Simulation summary

With PBEsol, we obtain for tetragonal TiWN2 (space group I41/amd) a ΔE_f of -1.0 eV per atom.
Calculations on orthorhombic Ga2AsSb (space group Pmm2) with LDA yield a ΔE_f of -0.2 eV per atom.
With HSE06, we obtain for monoclinic Lu2Ge2O7 (space group C2/m) a ΔE_f of -2.7 eV per atom.
With MACE-MPA-0 (machine-learned potential), we obtain for tetragonal HfRh2Cu (space group P4/mmm) a ΔE_f of -0.7 eV per atom.
Calculations on MgPb3Sn2Se6 (space group P3m1) with PET-OMAD-S (machine-learned potential) yield a ΔE_f of -0.6 eV per atom.
With WC, we obtain for orthorhombic Ba2PdO4 (space group Cmmm) a ΔE_f of -1.8 eV per atom.
Calculations on Zr2CS MAX phase with r²SCAN yield a ΔE_f of -1.6 eV per atom.
With PBEsol, we obtain for monoclinic Ag4SiGeS6 (space group Cm) (remark: doubtful: it relaxed to a cell whose proportions differ from the given one's by over 8%) a ΔE_f of -0.3 eV per atom.
Calculations on Pt3Cd2Cu (space group P-3m1) with HSE06 yield a ΔE_f of -0.2 eV per atom.
With PBEsol, we obtain for orthorhombic SrYAgS3 (space group Cmcm) a ΔE_f of -1.7 eV per atom.
Calculations on trigonal Ta2Nb4C3 (space group P-3m1) with PBEsol yield a ΔE_f of -0.6 eV per atom.
Calculations on monoclinic Na2Al2SSe3 (space group C2) with PBEsol yield a ΔE_f of -1.1 eV per atom.
Calculations on rhombohedral NaTlSe2 (space group R3m) with r²SCAN yield a ΔE_f of -0.6 eV per atom.
With PET-OMat-S (machine-learned potential), we obtain for RuNiGaMg (space group Pmmm) a ΔE_f of -0.3 eV per atom.
With optPBE-vdW, we obtain for orthorhombic K2PtP2 (space group Cmcm) a ΔE_f of -0.6 eV per atom.
Calculations on orthorhombic KCuS (space group Cmcm) with WC yield a ΔE_f of -0.8 eV per atom.
Calculations on BaAs2B2O7 (space group R32) with MACE-MPA-0+D3(BJ) (machine-learned potential) yield a ΔE_f of -2.3 eV per atom.
With HSE06, we obtain for orthorhombic MoAg (space group Amm2) (remark: doubtful: it includes the strain energy of another functional's geometry) a ΔE_f of 0.6 eV per atom.
With SevenNet-l3i5 (machine-learned potential), we obtain for Au2SnCuIn2 (space group P-4m2) a ΔE_f of -0.1 eV per atom.
With LDA, we obtain for hexagonal CrGa2 (space group P6/mmm) a ΔE_f of 0.2 eV per atom.
Calculations on monoclinic AlTlBiAsTe4 (space group P2/m) with LDA yield a ΔE_f of -0.1 eV per atom.
With r²SCAN, we obtain for monoclinic Hf2TiS5Se (space group Cm) (remark: doubtful: it includes the strain energy of another functional's geometry) a ΔE_f of -1.7 eV per atom.
Calculations on NaLaTi2O6 (space group R3) with MS1 (remark: doubtful) yield a ΔE_f of -3.2 eV per atom.
With HSE06, we obtain for orthorhombic CoCuAl2 (space group Pmc21) a ΔE_f of -0.2 eV per atom.